Formula & Case & Method & Remark & Transition level above the valence band top at -2% biaxial strain in the (001) plane in the most favourable orientation (0/-1) [eV] \\
\hline
elemental silicon (Si) & germanium–vacancy pair (GeSi–VSi), in its lowest form at each charge & HSE06 & the spin is unsure; a charge isn't stable at this strain & 0.921 \\
gallium(III) phosphide (GaP) & phosphorus self-interstitial (Pᵢ), in its lowest form at each charge & HSE06 & a charge isn't stable at this strain; not checked against measurements & 0.960 \\